Computed values

Ag3NbO4 (C2/c)
functional: DFT (PBE)
orientationally averaged effective hole mass (harmonic average): 1.571 mₑ

monoclinic ordered SnS1.5Se0.5 (Cm, no. 8), isolated sheet, 2 ML
functional: rev-vdW-DF2
orientationally averaged effective hole mass (harmonic average): 0.467 mₑ

Li2SO (P63mc)
functional: r2SCAN meta-GGA
orientationally averaged effective hole mass (harmonic average): 1.228 mₑ

Pb2TiSnO6 (Fm-3m)
functional: MS2
orientationally averaged effective hole mass (harmonic average): 0.521 mₑ
Γ-point frequency of the computational cell's topmost phonon branch: 828.0 cm^-1

rhombohedral Hf3S5Se (R3, no. 146), isolated sheet, 1 layer thick
functional: r2SCAN+D3(BJ)
orientationally averaged effective hole mass (harmonic average): 0.261 mₑ

orthorhombic ordered AlGaMg0.5Zn0.5O4 (Imm2, no. 44)
functional: r2SCAN meta-GGA
remark: doubtful
orientationally averaged effective hole mass (harmonic average): 2.208 mₑ

SnSiO4 (P321)
functional: DFT (PBEsol)
orientationally averaged effective hole mass (harmonic average): 1.527 mₑ

monoclinic ordered Mg0.5Cd0.25Zn0.25S (Pm, no. 6)
functional: r2SCAN meta-GGA
orientationally averaged effective hole mass (harmonic average): 0.743 mₑ